Simulation summary

compound, theory, smallest bond length between C of the adsorbate and Ru of the surface [Å], smallest bond length between N of the adsorbate and Ru of the surface [Å], intra-adsorbate C–C bond length [Å], maximum C-N bond length within the adsorbate [Å]
Ru(10-15) with adsorbed CH₃CNHCH₃, rev-vdW-DF2, 2.04, 2.17, 1.50, 1.47